First-principles data

layered hexagonal (held flat) Al0.75Sc0.25N with Mg on 2.08% of the cation sites and Si on 2.08% of the cation sites, stress-free, one quasi-random Al34Sc12SiMgN48 cell by PBEsol (remark: the same calculation in HSE06 missed its lab check) -> computed band gap (counting any defect levels) 1.9 eV